the reaction Al(Me-amd)(CH3)* → Al(CH3)* + Me-amd* on Al/Sc-terminated Al3Sc(111), Me-amd: N,N'-dimethylacetamidinate; rev-vdW-DF2 (remark: this method puts whole depositions too far uphill); ΔE of reaction with adsorbates at infinite separation 0.00 eV
loss of one H atom from adsorbed CH2NC to the Ni(111) surface, leaving CHNC* and H*; r2SCAN+rVV10//rev-vdW-DF2 (remark: not checked against measurements); ΔE of reaction with adsorbates at infinite separation 0.01 eV
β-phase Si3N4(0001) covered by 6.0 OH and 6.0 NH per nm², reaction O-H* + Ru(EtCp)2 → O-Ru(EtCp)* + EtCpH (Ru(EtCp)2 = bis(ethylcyclopentadienyl)ruthenium) at a full inhibitor layer of bis(dimethylamino)dimethylsilane (bound by SiMe2(NMe2)2 + H* → SiC4H12N* + C2H7N; 2.0 per nm²), less one molecule per cell,, 1.50 nm² supercell; rev-vdW-DF2//r2SCAN+rVV10 (remark: not checked against measurements; the slab has a lower form); reaction energy before product desorption, relative to the separated reactants 0.33 eV; reaction energy from the separated reactants to the separated products 1.76 eV
dissociation of adsorbed SiI2OH into adsorbed SiI2 and OH on the Si-terminated Mo3Si(110) surface; RPBE//rev-vdW-DF2 (remark: not checked against measurements); ΔE of reaction with adsorbates at infinite separation 0.45 eV
AlH(CH3)2I* ⟶ AlH(CH3)2* + I* at the Al-terminated (110) facet of γ-phase TiAl; rev-vdW-DF2 (remark: this method puts whole depositions too far uphill; an adsorbate has partly split); ΔE of reaction with adsorbates at infinite separation -0.04 eV
AlN(0001) with 75% of the top-layer Al atoms terminated by OH and 25% by H2O, etch step *Al + *OH + HF(g) + HF(g) → *Al-F + HF(g) + H2O(g) (HF turning OH into H2O, with a second HF as the proton's relay), 1.00 nm² surface cell; RPBE//r2SCAN+rVV10 (remark: not checked against measurements; the polar slab has an unscreened field; the surface is metastable, as it has a lower form); reaction energy E_rxn (separated reactants to separated products, best of the sites sampled) -0.63 eV
the reaction SiCl2* → SiCl* + Cl* on Co/Si-terminated CoSi(100); RPBE//rev-vdW-DF2 (remark: not checked against measurements); ΔE of reaction with adsorbates at infinite separation -0.01 eV
cleavage of adsorbed SiBr3I into adsorbed SiBr2I and one Br adatom on the Si-terminated (021) face of TiSi2 in the C49 structure (lattice constants ordered a < c < b); rev-vdW-DF2 (remark: not checked against measurements; the surface itself rearranges; a bond is so stretched that an adsorbate may be little more than its pieces); ΔE of reaction with adsorbates at infinite separation -1.59 eV
surface step CH3NC(CH3)NCH* + O* → CH3NC(CH3)NC* + OH* on the (10-15) face of ruthenium; RPBE//rev-vdW-DF2 (remark: not checked against measurements); ΔE of reaction with adsorbates at infinite separation -0.31 eV
otherwise uncovered germanium (001) surface with 2×1 periodicity, reaction BH* → B* + H* (decomposition of an adsorbed fragment; the group's H moves to a surface Ge atom that is two bonds from its site) bridging the two atoms of one dimer (Ge and Ge), 2.56 nm² surface cell; rev-vdW-DF2//r2SCAN+rVV10 (remark: not checked against measurements); reaction energy (negative = exothermic) 0.28 eV
bare W(110) surface, reaction EtOH → OEt* + H* (by O-H scission; EtOH = ethanol), 1.13 nm² supercell; r2SCAN+rVV10 (remark: not checked against measurements); reaction energy before product desorption, relative to the separated reactants -2.79 eV
surface decomposition of AlHBr* to AlBr* + H* on the Al termination of Al3Ta(110); rev-vdW-DF2 (remark: this method puts whole depositions too far uphill; the surface itself rearranges); ΔE of reaction with adsorbates at infinite separation 0.58 eV
bare Mo(110) surface, reaction MoO2Cl2 → MoO2Cl* + Cl* at a full inhibitor layer of benzotriazole (bound by benzotriazole → C6H5N3*; 2.0 per nm²), 1.54 nm² supercell; rev-vdW-DF2//r2SCAN+rVV10 (remark: not checked against measurements; the inhibitors move aside, over an unknown barrier); reaction energy before product desorption, relative to the separated reactants -2.47 eV
reaction Ti(N(CH3)2)3* → Ti(N(CH3)2)2* + N(CH3)2* on Si-terminated TiSi(210) (axes b < c < a); optB88-vdW//rev-vdW-DF2 (remark: this method puts whole depositions too far uphill); ΔE of reaction with adsorbates at infinite separation 0.51 eV
reaction of Ir(acac)2* with H* to form Ir(acac)* and Hacac* on the Ir(211) surface, Hacac: acetylacetone (enol), acac: acetylacetonate; optB88-vdW//rev-vdW-DF2 (remark: this method puts whole depositions too far uphill); ΔE of reaction with adsorbates at infinite separation 0.18 eV
Cl-terminated Si(100)-(2×1), one Cl per dimer atom, etch step (*Ge)SiCl3 + *Ge-Cl → *Ge-*Ge + SiCl4(g) (SiCl4 leaving, with a neighbour's Cl; once the site has reacted with 2 Cl2; Ge in place of three of the site's Si neighbours), 1.18 nm² surface cell; rev-vdW-DF2//r2SCAN+rVV10 (remark: not checked against measurements; includes the strain of a crowded layer; other bonds change too); reaction energy with the adsorbed products as the final state -1.17 eV
a-Al2O3 with an OH site density of 7.2 sites/nm², reaction O-H* + MoOCl4 → O-MoOCl3* + HCl at a full inhibitor layer of acetylacetone (enol) (bound by Hacac + OH* → C5H7O2* + H2O; 3.6 per nm²), 1.11 nm² supercell; rev-vdW-DF2//r2SCAN+rVV10 (remark: not checked against measurements; a product has no bond to the surface, and might desorb; one patch of a glass that a learned potential made; the slab has a lower form); reaction energy before product desorption, relative to the separated reactants 1.18 eV; reaction energy from the separated reactants to the separated products 0.21 eV
loss of one H atom from adsorbed CH2C(O)CCHCHC to the Rh(211) surface, leaving CHC(O)CCHCHC* and H*; optB88-vdW//rev-vdW-DF2 (remark: not checked against measurements); ΔE of reaction with adsorbates at infinite separation 0.13 eV
dissociation of adsorbed CH3Cl into CH3* and Cl* on Al-terminated θ-CuAl2(001); RPBE//rev-vdW-DF2 (remark: not checked against measurements); ΔE of reaction with adsorbates at infinite separation -1.94 eV
dissociation of adsorbed SiCl2N(C(CH3)(NCH(CH3)2))(CH(CH3)2) into adsorbed iPr-amd and adsorbed SiCl2 on Co/Si-terminated CoSi2(110), iPr-amd: N,N'-diisopropylacetamidinate; optB88-vdW//rev-vdW-DF2 (remark: not checked against measurements); ΔE of reaction with adsorbates at infinite separation -0.39 eV
a-SiO2 with an OH site density of 4.1 sites/nm², reaction O-H* + Ti(NMe2)4 → O-Ti(NMe2)3* + HNMe2 (Ti(NMe2)4 = tetrakis(dimethylamido)titanium) at a full inhibitor layer of bis(dimethylamino)dimethylsilane (bound by SiMe2(NMe2)2 + H* → SiC4H12N* + C2H7N; 2.1 per nm²), 1.45 nm² supercell; optB88-vdW//r2SCAN+rVV10 (remark: not checked against measurements; one patch of a glass that a learned potential made; the slab has a lower form); reaction energy before product desorption, relative to the separated reactants -0.80 eV; reaction energy from the separated reactants to the separated products -0.76 eV
fluorosilicate glass (SiOF) with 7 atomic percent fluorine (model composition Si36F8O68), reaction Si-F + HF → Si-F + HF of one molecule with one Si-F bond, averaged over 3 representative bonds; r2SCAN on r2SCAN+rVV10 geometries (remark: the same calculation in r2SCAN+rVV10 missed its lab check on reaction energies; the glass is a bond-switching model; an exchange, so it measures only a rearrangement of the glass); overall reaction energy from the separated molecule and glass to the reacted glass and gaseous by-product (negative if exothermic) 0.00 eV
bare Co(0001) surface, reaction Ru(EtCp)2 → Ru(EtCp)* + EtCp* (Ru(EtCp)2 = bis(ethylcyclopentadienyl)ruthenium) at a full inhibitor layer of (dimethylamino)trimethylsilane (bound by SiMe3(NMe2) → SiC5H14N* + ½ H2; 2.0 per nm²), less one molecule per cell,, 1.47 nm² supercell; rev-vdW-DF2//r2SCAN+rVV10 (remark: not checked against measurements); reaction energy before product desorption, relative to the separated reactants -1.55 eV
Cu2O(100) with 5.6×10¹⁴ cm⁻² bridging OH (copper native oxide model), reaction SiMe2(NMe2)2 → SiMe2(NMe2)* + NMe2* (with further changes of bonds; SiMe2(NMe2)2 = bis(dimethylamino)dimethylsilane), 1.43 nm² supercell; r2SCAN+rVV10 (remark: not checked against measurements; other bonds change too); reaction energy before product desorption, relative to the separated reactants -1.73 eV
borophosphosilicate glass with three B and two P to 14 Si (modelled as Si28B6P4O75), reaction B-O + HF → B-F + H-O of one molecule with one B-O bond, at one 1.36 Å bond picked as typical, with the attacked B bonded to 3 O, and the leaving O to 1 B and 1 Si at an angle of 124° to the bond; PBE0-D3(BJ) on r2SCAN+rVV10 geometries (remark: the same calculation in r2SCAN+rVV10 missed its lab check on reaction energies; the glass is a bond-switching model; the attacked bond doesn't fully break); product-state energy with the free molecule plus empty glass as the zero of energy (negative = more stable) -0.15 eV
hydroxylated monoclinic ZrO2(-111), with 4.5 bridging OH per nm², reaction O-H* + HfI4 → O-HfI3* + HI, 1.33 nm² cell; rev-vdW-DF2//r2SCAN+rVV10 (remark: not checked against measurements; other bonds change too); reaction energy before product desorption, relative to the separated reactants -1.80 eV; reaction energy from the separated reactants to the separated products -1.29 eV; desorption energy E_des of the gas-phase product 0.51 eV
dissociation of adsorbed SiCl3N(CH3)2 into adsorbed N(CH3)2 and SiCl3 on the Si-terminated TaSi2(10-12) surface; optB88-vdW//rev-vdW-DF2 (remark: not checked against measurements); ΔE of reaction with adsorbates at infinite separation -0.77 eV
OH-terminated a-WO3 (4.1 OH/nm²) as a model for tungsten native oxide, reaction O-H* + Ru(cymene)(chd) → O-Ru(chd)(cymene·H)* (Ru(cymene)(chd) = (1,3-cyclohexadiene)(p-cymene)ruthenium), 1.46 nm² supercell; r2SCAN+rVV10 (remark: not checked against measurements; one patch of a glass that a learned potential made); reaction energy before product desorption, relative to the separated reactants -1.34 eV
otherwise clean Si(001)-2×1, with one Ge atom just under the site, reaction Cl* + H* → HCl(g) (recombinative desorption) at neighbouring atoms of two dimers in one row (Si-Cl and Si-H), 2.36 nm² cell; rev-vdW-DF2//r2SCAN+rVV10 (remark: not checked against measurements); E_rxn to fully separated products 2.35 eV
Si22C22O33H66 model of organosilicate glass (SiCOH) with a methyl-to-silicon ratio of 1, reaction Si-O + HBr → Si-Br + H-O of one molecule with one Si-O bond, averaged over 3 representative bonds; r2SCAN on r2SCAN+rVV10 geometries (remark: the same calculation in r2SCAN+rVV10 missed its lab check on reaction energies; the glass is a bond-switching model); product-state energy with the free molecule plus empty glass as the zero of energy (negative = more stable) 0.73 eV
bare a-HfO2, ligand transfer O* + SiF4 → O-SiF3* + F*, which hands F to a top Hf atom (originally bonded to 5 O), 1.19 nm² surface cell; r2SCAN+rVV10 (remark: not checked against measurements; one patch of a glass that a learned potential made); energy of reaction, separated reactants to product -2.57 eV; reaction energy ΔE = E(product) − E(separated reactants), most favorable site found -3.00 eV
bare TiN(100), reaction PhPO3H2 → C6H6O3P* + H* (by O-H scission, with the H going to the surface's N; PhPO3H2 = phenylphosphonic acid), 1.16 nm² cell; RPBE//r2SCAN+rVV10 (remark: not checked against measurements); reaction energy before product desorption, relative to the separated reactants -0.71 eV